Calculated properties

Crystal; Case; Method; Remark; Quadrupole coupling C_Q of ⁶⁷Zn [MHz]
amorphous In-Ga-Zn oxide (In:Ga:Zn = 5:1:3); "Zn atom (bonded to 4 O; 2.98 Å from the defect) at an O vacancy (charge +2; the missing O was bonded to 2 In and 2 Zn; nearest metals In at 2.1 Å, Zn at 2.4 Å, In at 2.5 Å, Zn at 2.7 Å and Zn at 2.9 Å)"; HSE06 on r²SCAN geometries; "such values missed their lab check; a learned potential made the glass; includes a lasting rearrangement of the glass"; -19.7